Task: estimate the harmonic transition-state theory on rev-vdW-DF2 result for HI* → H* + I* on Si-terminated NiSi$_2$(111) (remark: this method missed its lab check on barriers).
Answer: log10 of the forward rate constant in s⁻¹ (200 °C) 11.5, log10 of the forward rate constant in s⁻¹ (300 °C) 11.6, log10 of the forward rate constant in s⁻¹ (400 °C) 11.8, log10 of the backward rate constant in s⁻¹ (300 °C, per site at unit coverages) 0.5 and log10 of the reaction probability per collision from the gas (300 °C) -0.8

Q: What does harmonic transition-state theory on RPBE//rev-vdW-DF2 give for the surface reaction AlH(CH$_3$)$_2$Cl* + Ti(CH$_3$)Cl$_2$* → Ti(CH$_3$)$_2$Cl$_2$* + AlH(CH$_3$)Cl* on the Al-terminated γ-TiAl(110) surface (remark: a bond is so stretched that an adsorbate may be little more than its pieces; may include the slab's own magnetism; close to its periodic image, so may depend on the cell's size; a lower path, on which other bonds change too, may exist; the barrier may be far too high, as the path may not begin at the reactant's lowest pose; only an estimate, as no saddle converged)?
A: The log10 of the forward rate constant in s⁻¹ (200 °C, per site at unit coverages) is 2.0, the log10 of the forward rate constant in s⁻¹ (300 °C, per site at unit coverages) is 3.9 and the log10 of the forward rate constant in s⁻¹ (400 °C, per site at unit coverages) is 5.2.

Q: What does harmonic transition-state theory on RPBE//rev-vdW-DF2 give for the reaction SiCl* + H* → HCl* + Si* on Si-terminated TaSi$_2$(10$\bar{1}$2)?
A: The log10 of the forward rate constant in s⁻¹ (200 °C, per site at unit coverages) is -5.2, the log10 of the forward rate constant in s⁻¹ (300 °C, per site at unit coverages) is -1.9, the log10 of the forward rate constant in s⁻¹ (400 °C, per site at unit coverages) is 0.3 and the log10 of the backward rate constant in s⁻¹ (300 °C, per site at unit coverages) is 6.8.

Q: What does harmonic transition-state theory on RPBE//rev-vdW-DF2 give for the reaction AlH(dmap)* → Al(dmap)* + H* on Al/Ni-terminated NiAl(110) (dmap: 1-dimethylamino-2-propoxide)?
A: The log10 of the forward rate constant in s⁻¹ (200 °C) is 13.0, the log10 of the forward rate constant in s⁻¹ (300 °C) is 13.1, the log10 of the forward rate constant in s⁻¹ (400 °C) is 13.1 and the log10 of the backward rate constant in s⁻¹ (300 °C, per site at unit coverages) is 9.8.

Task: estimate the harmonic transition-state theory on r2SCAN+rVV10//rev-vdW-DF2 result for SiBr$_4$* → SiBr$_3$* + Br* on the Si-terminated C54-TiSi$_2$(111) surface (remark: the same calculation in rev-vdW-DF2 missed its lab check on barriers).
Answer: log10 of the forward rate constant in s⁻¹ (200 °C) 7.5, log10 of the forward rate constant in s⁻¹ (300 °C) 8.4, log10 of the forward rate constant in s⁻¹ (400 °C) 9.1, log10 of the backward rate constant in s⁻¹ (300 °C, per site at unit coverages) -0.5 and log10 of the reaction probability per collision from the gas (300 °C) -4.3

Task: estimate the harmonic transition-state theory on optB88-vdW//rev-vdW-DF2 result for the reaction Ir(hfac)(CO)2* + O* → Ir(CF3C(O)CC(CF3)O)(CO)2* + OH* on Ir(111) (hfac: hexafluoroacetylacetonate) (remark: the same calculation in rev-vdW-DF2 missed its lab check on barriers).
Answer: log10 of the forward rate constant in s⁻¹ (200 °C, per site at unit coverages) -2.2, log10 of the forward rate constant in s⁻¹ (300 °C, per site at unit coverages) 0.5, log10 of the forward rate constant in s⁻¹ (400 °C, per site at unit coverages) 2.4 and log10 of the backward rate constant in s⁻¹ (300 °C, per site at unit coverages) 2.4

Q: What does harmonic transition-state theory on rev-vdW-DF2 give for the reaction Al(N(CH3)2)I* → Al(N(CH3)2)* + I* on Al/Sc-terminated Al3Sc(111) (remark: this method missed its lab check on barriers)?
A: The log10 of the forward rate constant in s⁻¹ (200 °C) is 11.0, the log10 of the forward rate constant in s⁻¹ (300 °C) is 11.5, the log10 of the forward rate constant in s⁻¹ (400 °C) is 11.9 and the log10 of the backward rate constant in s⁻¹ (300 °C, per site at unit coverages) is 10.9.

Task: estimate the harmonic transition-state theory on r2SCAN+rVV10//rev-vdW-DF2 result for *NH$_2$ + *O → *NH + *OH on Cu(111) (remark: the same calculation in rev-vdW-DF2 missed its lab check on barriers).
Answer: log10 of the forward rate constant in s⁻¹ (200 °C, per site at unit coverages) 6.4, log10 of the forward rate constant in s⁻¹ (300 °C, per site at unit coverages) 7.6, log10 of the forward rate constant in s⁻¹ (400 °C, per site at unit coverages) 8.4 and log10 of the backward rate constant in s⁻¹ (300 °C, per site at unit coverages) 5.3

Q: What does harmonic transition-state theory on optB88-vdW//rev-vdW-DF2 give for the reaction NH$_3$* + Cl* → NH$_2$* + HCl* on Al-terminated Al$_3$Ti(110) (remark: the same calculation in rev-vdW-DF2 missed its lab check on barriers; a lower minimum lies just before the saddle)?
A: The log10 of the forward rate constant in s⁻¹ (200 °C, per site at unit coverages) is -1.3, the log10 of the forward rate constant in s⁻¹ (300 °C, per site at unit coverages) is 1.0 and the log10 of the forward rate constant in s⁻¹ (400 °C, per site at unit coverages) is 2.6.

Task: estimate the harmonic transition-state theory on optB88-vdW//rev-vdW-DF2 result for the reaction SiN(CH3)2* → N(CH3)2* + Si* on Si-terminated MnP-type RhSi(011) (axes b < a < c) (remark: the same calculation in rev-vdW-DF2 missed its lab check on barriers).
Answer: log10 of the forward rate constant in s⁻¹ (200 °C) 11.7, log10 of the forward rate constant in s⁻¹ (300 °C) 12.0, log10 of the forward rate constant in s⁻¹ (400 °C) 12.1 and log10 of the backward rate constant in s⁻¹ (300 °C, per site at unit coverages) 9.8

Task: estimate the harmonic transition-state theory on rev-vdW-DF2 result for the reaction SiH2Cl2* → SiHCl2* + H* on Mo(321) (remark: this method missed its lab check on barriers; it probably has a faster way to split; the saddle is mainly another motion than the bond's breaking; further bonds break past the saddle).
Answer: log10 of the forward rate constant in s⁻¹ (200 °C) 12.7, log10 of the forward rate constant in s⁻¹ (300 °C) 12.7, log10 of the forward rate constant in s⁻¹ (400 °C) 12.7, log10 of the backward rate constant in s⁻¹ (300 °C, per site at unit coverages) -11.8 and log10 of the reaction probability per collision from the gas (300 °C) 0.0

Task: estimate the harmonic transition-state theory on r2SCAN+rVV10//rev-vdW-DF2 result for the elementary step SiH$_2$OC(CH$_3$)(CHC(CH$_3$)(O))(ads) → acac(ads) + SiH$_2$(ads) on the Co(0001) surface (acac: acetylacetonate) (remark: the same calculation in rev-vdW-DF2 missed its lab check on barriers; the saddle has no imaginary mode on a rigid slab; the barrier may be far too high, as the path may not begin at the reactant's lowest pose).
Answer: log10 of the forward rate constant in s⁻¹ (200 °C) 3.2, log10 of the forward rate constant in s⁻¹ (300 °C) 4.8, log10 of the forward rate constant in s⁻¹ (400 °C) 6.0 and log10 of the backward rate constant in s⁻¹ (300 °C, per site at unit coverages) 7.1

Q: What does harmonic transition-state theory on r2SCAN+rVV10//rev-vdW-DF2 give for CH$_3$CH(CH$_2$)CH$_3$(ads) → CH$_3$C(CH$_2$)CH$_3$(ads) + H(ads) on IrAl(110) with mixed Al/Ir termination (remark: the same calculation in rev-vdW-DF2 missed its lab check on barriers)?
A: The log10 of the forward rate constant in s⁻¹ (200 °C) is 9.4, the log10 of the forward rate constant in s⁻¹ (300 °C) is 10.1, the log10 of the forward rate constant in s⁻¹ (400 °C) is 10.6 and the log10 of the backward rate constant in s⁻¹ (300 °C, per site at unit coverages) is 2.8.

Q: What does harmonic transition-state theory on RPBE//rev-vdW-DF2 give for the reaction SiH3N(CH3)2* → SiH2N(CH3)2* + H* on Ni/Si-terminated NiSi(111) precovered with 1.7 CH2CHCH2 per nm² (1.16 nm² cell) (remark: an adsorbed state may be short-lived; may be too fast, as any rise to the separated fragments isn't counted; the reactant is unbound in this method, so this means little)?
A: The log10 of the forward rate constant in s⁻¹ (200 °C) is 12.9, the log10 of the forward rate constant in s⁻¹ (300 °C) is 13.0 and the log10 of the forward rate constant in s⁻¹ (400 °C) is 13.1.

Task: estimate the harmonic transition-state theory on optB88-vdW//rev-vdW-DF2 result for the CH$_2$NH$_2$* fragmentation step giving CH$_2$* + NH$_2$* on a TiN(100) slab with an N/Ti mixed termination (remark: the same calculation in rev-vdW-DF2 missed its lab check on barriers).
Answer: log10 of the forward rate constant in s⁻¹ (200 °C) -0.1, log10 of the forward rate constant in s⁻¹ (300 °C) 2.4, log10 of the forward rate constant in s⁻¹ (400 °C) 4.2 and log10 of the backward rate constant in s⁻¹ (300 °C, per site at unit coverages) 7.3

Task: estimate the harmonic transition-state theory on optB88-vdW//rev-vdW-DF2 result for the COOH* fragmentation step giving CO* + OH* on a CoSi(100) slab with an Co/Si mixed termination (remark: the same calculation in rev-vdW-DF2 missed its lab check on barriers; the saddle is mainly another motion than the bond's breaking).
Answer: log10 of the forward rate constant in s⁻¹ (200 °C) 7.5, log10 of the forward rate constant in s⁻¹ (300 °C) 8.6, log10 of the forward rate constant in s⁻¹ (400 °C) 9.3 and log10 of the backward rate constant in s⁻¹ (300 °C, per site at unit coverages) -3.5

Q: What does harmonic transition-state theory on r2SCAN+rVV10//rev-vdW-DF2 give for the elementary step AlH$_3$* + * → AlH$_2$* + H* on Al$_3$Ta(110) with Al termination (remark: the same calculation in rev-vdW-DF2 missed its lab check on barriers)?
A: The log10 of the forward rate constant in s⁻¹ (200 °C) is 5.8, the log10 of the forward rate constant in s⁻¹ (300 °C) is 7.2, the log10 of the forward rate constant in s⁻¹ (400 °C) is 8.2 and the log10 of the reaction probability per collision from the gas (300 °C) is 0.0.

Task: estimate the harmonic transition-state theory on optB88-vdW//rev-vdW-DF2 result for the Al(CH$_3$)$_3$Cl* fragmentation step giving Al(CH$_3$)$_2$Cl* + CH$_3$* on a RhAl(110) slab with an Al/Rh mixed termination (remark: the same calculation in rev-vdW-DF2 missed its lab check on barriers; a pose with a barely broken bond is lower).
Answer: log10 of the forward rate constant in s⁻¹ (200 °C) 11.4, log10 of the forward rate constant in s⁻¹ (300 °C) 11.6 and log10 of the forward rate constant in s⁻¹ (400 °C) 11.7

Task: estimate the harmonic transition-state theory on r2SCAN+rVV10//rev-vdW-DF2 result for the reaction Mo(C6H6)* → Mo(cyclo[CCHCHCHCHCH])* + H* on Si-terminated Mo3Si(110) (remark: the same calculation in rev-vdW-DF2 missed its lab check on barriers).
Answer: log10 of the forward rate constant in s⁻¹ (200 °C) -4.6, log10 of the forward rate constant in s⁻¹ (300 °C) -1.6, log10 of the forward rate constant in s⁻¹ (400 °C) 0.5 and log10 of the backward rate constant in s⁻¹ (300 °C, per site at unit coverages) 3.1

Task: estimate the harmonic transition-state theory on r2SCAN+rVV10//rev-vdW-DF2 result for CH$_3$O(ads) → CH$_3$(ads) + O(ads) on Ti$_5$Si$_3$(0001) with mixed Si/Ti termination (remark: the same calculation in rev-vdW-DF2 missed its lab check on barriers; run without spin, with rev-vdW-DF2's change with spin added; the program warned about an electronic state).
Answer: log10 of the forward rate constant in s⁻¹ (200 °C) 3.6, log10 of the forward rate constant in s⁻¹ (300 °C) 5.3 and log10 of the forward rate constant in s⁻¹ (400 °C) 6.6

Task: estimate the harmonic transition-state theory on rev-vdW-DF2 result for the reaction Ru(EtCp)2* + O* → Ru(cyclo[C(CHCH3)CHCHCHCH])(EtCp)* + OH* on Ru(0001) precovered with 5.0 O per nm² (slab area 1.59 × 10⁻¹⁴ cm² per cell) (remark: this method missed its lab check on clean surfaces' barriers; no saddle, and the path may rise further; may be too fast, as any rise to the separated fragments isn't counted).
Answer: log10 of the forward rate constant in s⁻¹ (200 °C, per site at unit coverages) -0.6, log10 of the forward rate constant in s⁻¹ (300 °C, per site at unit coverages) 1.8 and log10 of the forward rate constant in s⁻¹ (400 °C, per site at unit coverages) 3.4

Q: What does harmonic transition-state theory on r2SCAN+rVV10//rev-vdW-DF2 give for the reaction Si2H6* → 2 SiH3* on Si-terminated hexagonal MoSi2(10-11) (remark: the same calculation in rev-vdW-DF2 missed its lab check on barriers; the saddle is mainly another motion than the bond's breaking)?
A: The log10 of the forward rate constant in s⁻¹ (200 °C) is 3.4, the log10 of the forward rate constant in s⁻¹ (300 °C) is 4.8, the log10 of the forward rate constant in s⁻¹ (400 °C) is 5.8, the log10 of the backward rate constant in s⁻¹ (300 °C, per site at unit coverages) is -7.5 and the log10 of the reaction probability per collision from the gas (300 °C) is -7.1.

Task: estimate the harmonic transition-state theory on RPBE//rev-vdW-DF2 result for acac* + N$_2$H$_4$* → Hacac* + NH$_2$NH* on Rh(211) (Hacac: acetylacetone (enol), acac: acetylacetonate) (remark: a lower minimum lies just before the saddle).
Answer: log10 of the forward rate constant in s⁻¹ (200 °C, per site at unit coverages) 5.6, log10 of the forward rate constant in s⁻¹ (300 °C, per site at unit coverages) 6.5 and log10 of the forward rate constant in s⁻¹ (400 °C, per site at unit coverages) 7.2

Q: What does harmonic transition-state theory on RPBE//rev-vdW-DF2 give for the decomposition of surface-bound BCl$_3$ to surface-bound BCl$_2$ and chlorine adatom on Ni(111) (remark: the reactant is unbound in this method, so this means little)?
A: The log10 of the forward rate constant in s⁻¹ (200 °C) is 11.7, the log10 of the forward rate constant in s⁻¹ (300 °C) is 11.9 and the log10 of the forward rate constant in s⁻¹ (400 °C) is 12.0.